DFT results

* perovskite-type SrTiO$_3$ in which neodymium replaces 6 of the strontium atoms and aluminum replaces 6 of the titanium atoms in 8 formula units, one quasi-random cell, stress-free, space group Amm2, pseudocubic axes a ≤ b ≤ c: PBEsol on r2SCAN+rVV10 geometries (remark: not checked against measurements) mean Born effective charge of O along a -2.54 e, mean Born effective charge of O along b -2.53 e, mean Born effective charge of O along c -2.53 e